Task: estimate the r²SCAN result for Sr₂AsH (space group No. 166).
Answer: density 3.77 g/cm³ and energy above competing phases 140 meV/atom

Task: estimate the r²SCAN result for YbSc₂ (space group No. 139).
Answer: density 5.28 g/cm³, cohesive energy 3.27 eV/atom and states at Fermi level 1.264 per eV per atom

Q: What does rev-vdW-DF2 give for ThSe₂ (space group No. 189)?
A: The density is 8.55 g/cm³ and the energy above competing phases is -64 meV/atom.
When ThSe2 (orthorhombic, Pnma) is measured, the density is 8.5 g/cm³ (298 K).

Task: estimate the optB86b-vdW result for 1T-NbS2 (space group P-3m1).
Answer: density 4.57 g/cm³ and states at Fermi level 0.586 per eV per atom
Experimentally, NbS2 (rhombohedral, R3m) has a density of 4.4 g/cm³ (298 K).

Task: estimate the r²SCAN result for YAl₂C₂ (space group No. 194).
Answer: density 4.30 g/cm³ and cohesive energy 5.74 eV/atom

Task: estimate the PBEsol result for RbCd₂Sb₂ (space group No. 139).
Answer: density 6.09 g/cm³ and states at Fermi level 0.41 per eV per atom

Q: What does rev-vdW-DF2 give for KBa₃F₆ (space group No. 166)?
A: The density is 3.96 g/cm³, the energy above competing phases is 49 meV/atom and the states at Fermi level is 0.09 per eV per atom.

Task: estimate the r²SCAN result for Li₄GeO₄ (space group No. 63).
Answer: density 3.19 g/cm³, energy above competing phases -32 meV/atom and cohesive energy 4.54 eV/atom

Q: What does r²SCAN give for CaGa₂Ge₂ (space group No. 164)?
A: The density is 4.98 g/cm³, the energy above competing phases is 35 meV/atom, the cohesive energy is 3.48 eV/atom and the states at Fermi level is 0.14 per eV per atom.

Q: What does r2SCAN+rVV10 give for NaMgCl₃ (space group No. 161)?
A: The density is 2.33 g/cm³, the energy above competing phases is 25 meV/atom and the cohesive energy is 3.55 eV/atom.

Task: estimate the r²SCAN result for CaF2 (space group Pnma).
Answer: density 3.52 g/cm³, energy above competing phases 35 meV/atom and cohesive energy 5.49 eV/atom
Experimentally, CaF2 (CaF2 type, Fm-3m) has a density of 3.18 g/cm³. Experimentally, CaF2 (Fm-3m) has a cohesive energy of 374 kcal/mol, or 5.41 eV per atom.

Task: estimate the r²SCAN result for Mg(SCN)₂ (space group No. 12).
Answer: density 1.81 g/cm³, energy above competing phases 186 meV/atom and cohesive energy 4.93 eV/atom